Simulation summary

We ran RPBE on r2SCAN+rVV10 geometries on single Bi atom on free-standing monolayer 1H-MoSe$_{2}$ with a single Mo vacancy (remark: not checked against measurements; a trap on the path costs more to leave; assumes that the spin changes freely; leaving the opening costs more) and found that its barrier to pass through the sheet from where it lands is 1.38 eV.
We ran LDA on a superlattice of alternating (110) layers of rock-salt MgO and BeO (1 and 1 cation planes in turn, stress-free, space group P21, pseudocubic axes a ≤ b, single domain at 0 K and fixed strain) (remark: not checked against measurements; the rock-salt cell is probably only metastable; r2SCAN+rVV10 misses the rise in permittivity seen in real (Be,Mg)O films) and found that its permittivity between fields of ±1 MV/cm (normal to the layers) is 7.73, its polarization induced by 1 MV/cm (normal to the layers) is 0.60 μC/cm² and its energy density stored at 1 MV/cm (normal to the layers) is 0.30 J/cm³.
We ran transition-state theory on rev-vdW-DF2//r2SCAN+rVV10 on the reaction MoCl5 → MoCl5* (between the inhibitors) at a full inhibitor layer of acetic acid (bound by AcOH + OH* → C2H3O2* + H2O; 5.7 per nm²), less one molecule per cell, on wurtzite-type CoO(0001) surface with a bridging OH coverage of 5.7 nm⁻² (model of the native oxide of Co) (at a gas pressure of 10 Pa, in a 1.40 nm² simulation cell) (remark: not checked against measurements; from a constrained structure, not a true saddle; its electronic state is in doubt; the product can fall back, so it assumes a further step that takes 1 s; the top may be a constrained point on the way into the layer; this method nearly closes the oxide's gap; with estimated vibrations) and found that its log10 of the net rate per site in s⁻¹, ignoring competing reactions (250 °C) is 3.1, its log10 of the net rate per site in s⁻¹, ignoring competing reactions (400 °C) is -0.5 and its log10 of the net rate per site in s⁻¹, ignoring competing reactions (550 °C) is -2.8.
When orthorhombic CaAuAl (Pnma) (r2SCAN-relaxed structure, b < a < c) is calculated with PBEsol + Boltzmann transport with a constant mean free path (remark: the same calculation in r2SCAN missed its lab check), the ordinary weak-field Hall coefficient at 295 K (negative if electron-like) (field along a) is 0.075 ×10⁻¹⁰ m³/C, the ordinary weak-field Hall coefficient at 295 K (negative if electron-like) (field along b) is -2.33 ×10⁻¹⁰ m³/C, the ordinary weak-field Hall coefficient at 295 K (negative if electron-like) (field along c) is 0.664 ×10⁻¹⁰ m³/C and the ordinary weak-field Hall coefficient at 295 K (negative if electron-like) (averaged over directions) is -0.529 ×10⁻¹⁰ m³/C.
We ran HSE06 on interstitial Hf in monoclinic HfO2 (P21/c) (charge -1, spin 1/2, about C1 symmetry, nucleus: Hf with 7 O at 2.04 to 2.25 Å, 5.16 Å from the atom with the most spin) and found that its net spin on the atom (in its Voronoi cell) is 0.010 electrons, its net s spin on the atom (in its PAW sphere) is 0.001 electrons and its net d spin on the atom (in its PAW sphere) is 0.010 electrons.
We ran r2SCAN+rVV10//rev-vdW-DF2 on the reaction Mo((CH3)3CN)(NH)* → Mo((CH3)3CN)* + NH* on Mo/N-terminated β-Mo2N(001) (remark: the same calculation in rev-vdW-DF2 missed its lab check; the program warned about an electronic state) and found that its activation barrier from the adsorbed reactant is 1.59 eV.
We ran binary-encounter-Bethe (BEB) theory on Hartree-Fock orbitals with an ωB97M-V threshold on gaseous ZrCl3(NHtBu) (name: (tert-butylamido)trichlorozirconium) (remark: not checked against measurements; Hartree-Fock's electronic state may differ from DFT's) and found that its peak total electron-impact ionization cross section is 24.7 Å² and its electron energy at the peak of the ionization cross section is 76 eV.
We ran r2SCAN on an O atom (bonded to 2 In and 2 Zn; 3.80 Å from the defect) at an O vacancy holding two H (charge +2; as one H on metal and a hydroxyl; the missing O was bonded to 3 In and 1 Ga; nearest metals In at 2.1 Å, In at 2.2 Å, Ga at 2.3 Å, In at 2.4 Å and Ga at 3.4 Å) in am-InGaZnO$_{4}$ (remark: such values missed their lab check; a learned potential made the glass) and found that its quadrupole coupling C_Q of ¹⁷O is 3.38 MHz and its field-gradient asymmetry η is 0.84.